{"formula": "Cu11Sb3", "sg": "No. 6", "case": "neutral Cu_Sb (site 1 of 3), 28-site supercell", "xc": "DFT (PBEsol)", "density of states within about 0.4 eV of the Fermi level [states/eV per atom]": 0.280}
{"formula": "MgCd2O3", "sg": "No. 9", "case": "(010) face, 10.4 Å thick film", "xc": "GW (G0W0 from r2SCAN)", "calculated smallest direct gap [eV]": 2.799}
{"formula": "SnGe4Si9", "sg": "No. 160", "case": "neutral H_i, 42-atom host supercell, chemical potentials taken from the elemental phases", "xc": "DFT (PBEsol)", "formation energy [eV]": 1.10}
{"formula": "LaYBiTe", "sg": "No. 160", "case": "Se_Te, on 1 of 7 sublattice sites", "xc": "hybrid DFT (HSE06)", "substitution energy [eV]": -0.55}
{"formula": "BaAg2Al", "sg": "No. 166", "xc": "MACE-MPA-0 (machine-learned potential)", "remark": "without LO-TO splitting", "highest zone-center phonon [cm-1]": 221}
{"formula": "CsC2N5", "sg": "No. 15", "xc": "DFT (r2SCAN)", "shortest distance between two atoms [Å]": 1.157}
{"formula": "TiV2N", "sg": "P4/nmm", "case": "(100) surface, 9.0 Å film", "xc": "hybrid DFT (HSE06)", "work function [eV]": 3.38}
{"formula": "Cs2Rb4Au6Sb3As", "sg": "No. 6", "xc": "PET-MAD-S 1.6 (machine-learned potential)", "shear modulus (Hill average) [GPa]": 8.02, "Young's modulus (Hill average) [GPa]": 21.27, "highest zone-centre vibration of the computed cell [cm⁻¹]": 209.5, "energy of mixing from CsRb2Au3Sb2 and CsRb2Au3As2 in the R-3m structure [meV/atom]": -0.505, "Poisson's ratio (Hill average)": 0.327, "longitudinal speed of sound in a polycrystal [km/s]": 2.128}
{"formula": "Y3CoTe", "sg": "No. 11", "xc": "DFT (PBEsol)", "density of states within about 0.2 eV of the Fermi level [states/eV per atom]": 0.815}
{"formula": "La8Ir3", "sg": "No. 148", "case": "(0001) face, 12.2 Å thick film", "xc": "mTASK", "work function [eV]": 1.86}
{"formula": "Ca4Mg3", "sg": "No. 148", "case": "neutral V_Ca (next to 2 Ca and 6 Mg), 28-atom cell, Ca-rich growth conditions", "xc": "AM05", "remark": "doubtful: it includes the strain energy of another functional's geometry", "formation energy [eV]": 0.92}
{"formula": "WMoSSe3", "sg": "No. 11", "case": "neutral W_Mo, 24-site supercell", "xc": "r2SCAN+D3(BJ)", "calculated widest gap near the Fermi level [eV]": 1.008, "calculated gap between filled and empty levels [eV]": 1.008}